Calculated properties

When the (011) CuPtHf surface (Cmcm, No. 63) is calculated with r²SCAN, the work function is 3.82 eV.